formula  system  theory  remark  X-ray absorption cross-section σ at O K-edge peak 1 of 3 [Mb]  O K-edge absorption cross section at the 2nd of 3 peaks [Mb]  O K-edge NEXAFS cross section at the 3rd of 3 maxima [Mb]
InGaZnO<sub>4</sub> (amorphous)  O atom (neighbours Ga at 1.86 Å (which has 4 O), Zn at 1.92 Å (4 O), In at 2.15 Å (5 O), Zn at 2.38 Å (5 O)), sample 7, generated by quenching, no defect introduced, smeared by 1 eV, energy axis anchored to the peak position measured for ZnO  LAK with a full core hole on r²SCAN geometries  not checked against measurements; a learned potential made the glass  1.06  1.01  0.43